First-principles data

When the reaction GeH4(g) → GeH3* + H* (dissociative adsorption) at two neighbouring rebonded atoms at a step's foot (bare Si and bare Si) on otherwise hydrogen-terminated Si(001) 2x1 surface with rebonded SB-type steps (4.73 nm² cell) is calculated with RPBE//r2SCAN+rVV10 (remark: not checked against measurements; other bonds change too; the product isn't quite the equation's), the product energy referenced to the separated reactants is -0.90 eV.
When the reaction O-H* + O-Ti(OiPr)3* → (O)2Ti(OiPr)2* + iPrOH (later ligand exchange; following O-H* + Ti(OiPr)4 → O-Ti(OiPr)3* + iPrOH; the grafted Ti is bonded to one O and one OH of the surface) on amorphous InGaZnO4 with 6.9 OH per nm² (1.16 nm² cell) is calculated with r2SCAN+rVV10 (remark: one patch of a glass that a learned potential made), the q_Bader of the reacting Ga atom at the TS is 1.95 e, the q_Bader of the reacting H atom at the TS is 0.64 e and the q_Bader of the reacting Ti atom at the TS is 2.26 e.
We ran RPBE ΔSCF on r2SCAN+rVV10 geometries on an O atom (bonded to C, and to Mo of the surface) of intact adsorbed tricarbonyl(1,3-cyclohexadiene)ruthenium on bare Mo(110) (coverage 0.89 per nm²) (remark: its lab check passed, but had no case like this) and found that its O 1s core-level binding energy relative to EF (calibrated against one experimental peak) is 530.73 eV.
When CCHCHCHC adsorbed on Co(0001) is calculated with rev-vdW-DF2, the nearest surface Co distance from adsorbate C is 1.85 Å, the longest C-C bond length in the adsorbate is 1.41 Å and the C–H bond length in the adsorbate is 1.09 Å.